Simulation summary

We ran transition-state theory on rev-vdW-DF2//r2SCAN+rVV10 on trimethylaluminium adsorbed on a full inhibitor layer of bis(dimethylamino)dimethylsilane (bound by SiMe2(NMe2)2 + H* → SiC4H12N* + C2H7N; 2.1 per nm²) on amorphous SiO2 with 4.1 OH per nm² (1.45 nm² cell) (remark: not checked against measurements; one patch of a glass that a learned potential made; the slab has a lower form; with estimated vibrations) and found that its Arrhenius activation energy of molecular desorption (250 °C) is 1.08 eV, its log10 of the rate constant of molecular desorption in s⁻¹ (150 °C) is 5.9, its log10 of the rate constant of molecular desorption in s⁻¹ (250 °C) is 8.4 and its log10 of the rate constant of molecular desorption in s⁻¹ (350 °C) is 10.1.